- tetragonal BaPrMn₂O₅ (P4/mmm): r²SCAN+U visible transmittance T_vis at a film thickness of 10 nm 94 %, spectral width of the indefinite-permittivity range 1.05 eV, mean interband ε″ (800–2500 nm) 0.11